DFT results

* monoclinic V3BaO8 (space group P2_1/m, #11), (110) face: r²SCAN+U+rVV10 surface energy σ 0.8 J/m²
* Rb2ZnSnS4 (space group I-4), (101) surface: r²SCAN (remark: perhaps lowered by a distortion) surface energy σ 0.3 J/m²
* tetragonal Cu2As (space group P4/nmm, #129), (001) face: RPBE H adsorption energy (RPBE) 0.37 eV, O adsorption energy (RPBE) 1.24 eV, ΔE_H* − ΔE_O* (RPBE) -0.87 eV
* tau-boride Co21V2B6: r²SCAN elongation ratio of the Wulff shape 1, Wulff shape flatness 1, area-averaged γ of the equilibrium crystal shape (ECS) 2.78 J/m², energy of formation of a 5 nm nanocrystal 0.036 eV atom⁻¹, degree of sphericity of the equilibrium crystal habit 0.98, contribution of {100} to the surface area of the equilibrium crystal shape (ECS) 4 %